DFT results

In2GeSTe2 (space group I4mm, no. 107) was studied in r2SCAN, where its mean atomic volume equals 26.9 Å3/atom.

Within EAM (force field), ZrTi4Co (space group P4/mmm) (remark: doubtful: it relaxed to a cell whose proportions differ from the given one's by over 8%) is found to have a mean atomic volume of 17.4 Å3/atom.